DFT results

## AgBi2IrO8 in Cmmm
r²SCAN results
V/N: 13.3 Å³/atom